Calculated properties

TiNb2Ru3(110) surface in P4/mmm, 6.4-Å-thick slab
functional: hybrid DFT (HSE06)
work function: 4.6 eV